First-principles data

Ba$_{3}$SrMg$_{2}$Si$_{4}$O$_{14}$ (space group Cm, no. 8) by HSE06 hybrid DFT -> energy of mixing ΔE$_{mix}$ (reference states: Ba$_{2}$MgSi$_{2}$O$_{7}$ and Sr$_{2}$MgSi$_{2}$O$_{7}$, both in space group P-421m) 1.399 meV atom⁻¹
K$_{2}$TeI$_{4}$ (space group I4/mmm, no. 139), neutral missing I atom (VI), 28-atom cell, from the pure elements by HSE06 hybrid DFT (remark: doubtful: it includes the strain energy of another functional's geometry) -> ΔE$_{f}$ 1.53 eV